DFT results

InAl5P2As4 (P3m1), under 2 GPa pressure by HSE06 => effective mass of electrons 0.33 m₀
BaSr2Ti3O9 (P4/mmm), -0.5% (100) biaxial strain by rigid-ion Morse (force field) => mean atomic volume 12.3 Å3/atom